DFT results

crystal & space group & system & functional & remark & result & experimental value \\
\hline
trigonal Cr$_{4}$TiSe$_{8}$ (chromium titanium selenide) & P$\bar{3}$m1 & substitutional As impurity at the Se site (4-fold site), substituted fraction x = 1/16 & PET-OMat-S (machine-learned potential) & - & substitutional energy 1.10 eV & - \\
tetragonal Rb$_{4}$OBr$_{2}$ (100) & I4/mmm & d$_{slab}$ = 10.8 Å & DFT-r2SCAN & - & E$_{vac}$ − E$_{CBM}$ 1.20 eV & - \\
Mg6Rh2Pd & P-3m1 & - & PET-OMAD-S (machine-learned potential) & - & Hill shear modulus 34.47 GPa; E$_{Hill}$ 90.01 GPa; elastic tensor component C$_{11}$ 143.2 GPa; elastic tensor component C$_{12}$ 62.02 GPa; elastic tensor component C$_{13}$ 37.73 GPa; elastic tensor component C$_{33}$ 136.8 GPa & - \\
orthorhombic intermetallic Mn$_{4}$BeSn$_{7}$ & Imm2 & two solute atoms far from each other & DFT-HSE06 & - & DOS within ~0.4 eV of E$_{F}$ 0.404 states/eV per atom; spin polarization ratio near the Fermi energy -24.08 %; maximum atom-resolved spin moment 3.719 μ_B & - \\
orthorhombic La$_{3}$ZnO (lanthanum zinc oxide) & Imma & neutral vacant La site (13-fold site), vs. pure elements, 30 atoms/cell & TM & doubtful: it includes the strain energy of another functional's geometry & defect formation energy 1.69 eV & - \\
tetragonal intermetallic Mg$_{2}$AuSn (110) & P4/mmm & d$_{slab}$ = 6.9 Å & r2SCAN+rVV10 & doubtful & DOS within ~0.2 eV of E$_{F}$ 0.448 states/eV per atom & - \\
trigonal KBaVF$_{6}$ (potassium barium vanadium fluoride) & P3m1 & neutral Cu in an interstitial position, vs. pure elements, 27 atoms/cell & DFT (LDA) & doubtful: it includes the strain energy of another functional's geometry & defect formation energy 3.21 eV & - \\
rhombohedral AlGa$_{3}$NP$_{3}$ & R3m & neutral vacant P site (site 3 of 3), cell size N$_{atoms}$ = 32 & DFT-PBEsol & - & DOS within ~0.4 eV of E$_{F}$ 0.136 states/eV per atom & - \\
tetragonal intermetallic CaSc$_{2}$In$_{9}$ & P4/mmm & neutral vacant In site (site 2 of 4), vs. pure elements, 24 atoms/cell & PET-OMAD-S (machine-learned potential) & - & defect formation energy 1.00 eV & - \\
cubic intermetallic Ti$_{6}$Rh$_{7}$Al$_{16}$ & Fm$\bar{3}$m & substitutional Cd impurity at the Al site (9-fold site), substituted fraction x = 1/16 & LAK & doubtful: it includes the strain energy of another functional's geometry & substitutional energy 2.47 eV & - \\
CaSb2F12 & P-1 & sheet, 1 layer & HISS+SOC & - & ionization energy 13.52 eV & - \\
Th$_{2}$Ge (thorium germanide) & - & (101)-cut slab, roughly 12 Å in thickness, outermost Ge sites occupied by Ga & SG4 & - & work function φ 3.03 eV & - \\
Ta3MoZn8 & P3m1 & Cu substituting for Zn (site 1 of 4), 1 in 24 & DFT-PBEsol & - & substitutional energy 0.18 eV & - \\
PdAu4Ag4 & I4/mmm & (001) surface, 8.0 Å film & r2SCAN+D3(BJ) & - & work function φ 4.62 eV & - \\
cadmium silicon phosphide chalcopyrite & - & neutral P on the Si site, cell size N$_{atoms}$ = 40 & DFT-r2SCAN & - & total magnetization of the cell 0.991 μ_B; maximum atom-resolved spin moment 0.114 μ_B & - \\
tetragonal intermetallic CoNi$_{2}$Ga & P4/mmm & - & DFT-PBEsol & - & volume per atom 11.0 Å³/atom & - \\
rhombohedral Al$_{7}$P$_{2}$AsSb$_{4}$ & R3m & substitutional Sn impurity at the Al site (site 3 of 7), substituted fraction x = 1/28 & DFT-HSE06 & doubtful & computed maximum gap around the Fermi energy 0.909 eV & - \\
tetragonal Al$_{8}$In$_{2}$N$_{8}$SbAs & P$\bar{4}$ & - & PET-MAD-S 1.6 (machine-learned potential) & - & incompressibility 150 GPa & - \\
orthorhombic PdNiTe (palladium nickel telluride) & Pnma & (010) face, d$_{slab}$ = 7.5 Å & r2SCAN+rVV10 & - & computed band gap E$_{g}$ 0.00 eV & - \\
CoPt2Al & I4/mmm & In substituting for Al, 1 in 8 & DFT-PBEsol & - & DOS within ~0.4 eV of E$_{F}$ 0.738 states/eV per atom; spin polarization ratio near the Fermi energy -58.05 %; total magnetization of the cell 15.92 μ_B; maximum atom-resolved spin moment 1.697 μ_B & - \\
hexagonal perovskite Ta$_{4}$Ba$_{5}$O$_{15}$ & - & - & DFT-HSE06 & - & computed maximum gap around the Fermi energy 4.589 eV; computed E$_{LUMO}$ − E$_{HOMO}$ 4.589 eV & optical gap 4.06 eV (undoped) \\
monoclinic Ca$_{4}$Au$_{5}$Si$_{3}$ (calcium gold silicide) & Cm & neutral C in an interstitial position, cell size N$_{atoms}$ = 36 & DFT-r2SCAN & - & largest host-atom relaxation distance 0.502 angstrom & - \\
orthorhombic Zr$_{2}$CuSi$_{4}$ (zirconium copper silicide) & Cmcm & (001) face, d$_{slab}$ = 9.2 Å & r2SCAN+D3(BJ)-ATM & - & surface energy σ 2.10 J/m² & - \\
cubic intermetallic TiRhCoSn (110) & F$\bar{4}$3m & d$_{slab}$ = 4.4 Å & rVV10 & not the ground state & net magnetization 0.00 μB per atom & - \\